We ran r2SCAN-D4/SMD//B3LYP-D4 on the HF-mediated cleavage, with H3PO4, of the Si–N bond in the SiO_xN_y cluster Si(OSiH3)2(NH2)–NHSiH3 in aqueous solution (3 further explicit waters, etchant at 1 mol/L, its parts already together, associative path) (remark: this method missed its lab check; in ωB97M-V/SMD it lies below a neighboring minimum, so is no barrier from that side) and found that its Gibbs energy of the sixth transition state relative to the separated reactants (H transfer, 25 °C) is -49.4 kJ/mol.

We ran ωB97M-V/SMD//B3LYP-D4 on the aqueous cleavage of the Si-O bond of SiF3-OSi(OH)3 (a cluster model of SiO2) by OH⁻ (6 further explicit waters, etchant at 1 mol/L, associative path) (remark: this method missed its lab check; no saddle was found, so a constrained structure stands in for it; in ωB97M-V/SMD it lies below a neighboring minimum, so is no barrier from that side) and found that its Gibbs energy of the sixth transition state relative to the separated reactants (Si-O breaks, 25 °C) is -50.7 kJ/mol.